* Na3NbO4 [P2/c]: r²SCAN shifted to the HSE06 gap onset of direct absorption at 1 per μm 5.62 eV, theoretical onset above band gap 0.07 eV, onset of direct absorption at 10 per μm 5.80 eV, direct absorption at 589 nm 0.00 per μm, efficiency of an ideal solar cell 0.5 μm thick by direct absorption 0.0 %
* MgCr2Ir3 [P4/mmm]: r2SCAN states at the Fermi level per eV per atom of its element (Cr 3d) 0.74, states at the Fermi level per eV per atom of its element (Ir 5d) 0.58
* triclinic C20H26N4 [P-1]: r²SCAN+rVV10 elastic constant (C11) 22.2 GPa, elastic constant (C12) 9.9 GPa, elastic constant (C13) 11.1 GPa, elastic constant (C22) 17.7 GPa, elastic constant (C23) 6.9 GPa, elastic constant (C33) 22.5 GPa
* triclinic SbSeS5 [P1]: r2SCAN r2SCAN gap without the coupling 1.81 eV